Calculated properties

[r2SCAN+rVV10] RbAlSe2 in Fddd: heat of formation = -1.3 eV per atom
[DFT-r2SCAN] monoclinic Ni2Sc3Si4 in C2/m: mean atomic volume = 15 Å^3/atom
[r2SCAN+rVV10 shifted to the HSE06 gap] K2NaRuCl6 in C2/m: long-wavelength limit of the optical refractive index n_∞ = 1.81, ion-clamped dielectric constant = 3.26, refractive index n (λ = 589 nm) = 2.00, birefringence Δn at long wavelengths = 0.023, Δn(589 nm) = 0.163, direct absorption edge (α = 1 μm⁻¹) = 2.11 eV
[DFT-r2SCAN] monoclinic Au9Hf in C2/m: unscreened plasma energy of the conduction electrons = 4.70 eV, lowest bare plasma energy over all polarisations = 4.23 eV, quasi-static Q_LSPR (−ε_1/ε_2) at 633 nm = 0.43, solar absorptance α_s (opaque) = 36 %, VLT (10 nm film) = 25 %, bandwidth of hyperbolic dispersion = 0.00 eV
[r2SCAN+rVV10] orthorhombic ZrAt2Cl in Cmcm: nearest-neighbour Zr–Cl distance = 2.54 Å, nearest-neighbour Zr–At distance = 3.01 Å
[DFT-r2SCAN] Zr2Ir5AlB2 in P4/mbm: unscreened plasma energy of the conduction electrons = 4.37 eV, lowest bare plasma energy over all polarisations = 1.61 eV, lowest bulk plasmon energy = 22.34 eV, solar absorptance α_s (opaque) = 47 %, VLT (10 nm film) = 23 %, bandwidth of hyperbolic dispersion = 0.64 eV
[DFT-r2SCAN] tetragonal Ru3CoSr2Si4 in P-4m2: product of resistivity and electron mean free path along the least favourable axis = 20.4 ×10⁻¹⁶ Ω m²
[DFT-r2SCAN] Sr6Y2Ga4O15 in C2: K/G = 1.94, longitudinal wave velocity = 5.62 km/s, speed of sound (transverse waves) = 3.10 km/s, average sound velocity = 3.46 km/s, T_D = 418 K, lower limit of lattice thermal conductivity = 1.1 W/m-K
[DFT-r2SCAN] VPt4Zn3 in P4/mmm: mean atomic volume = 14 Å^3/atom
[DFT-HSE06] Lu6NpO12 in R-3: calculated band-gap energy = 3.7 eV
[r2SCAN+rVV10 shifted to the HSE06 gap] monoclinic C5H7N3S in P2_1/c: refractive index at 589 nm for light polarized at 9° to a = 1.59, refractive index (589 nm, nearly ⊥ ab plane) = 1.86, b-axis refractive index at 589 nm = 2.00
[DFT-r2SCAN] CoSb2-type iridium dinitride: modulus of elasticity in shear = 226 GPa, modulus of elasticity = 562 GPa, Poisson's coefficient ν = 0.25, mass per unit volume = 13.3 g/cm^3, bulk modulus (K) = 365 GPa, elastic anisotropy index Aᵁ = 0.77; vs observed: bulk modulus 428 GPa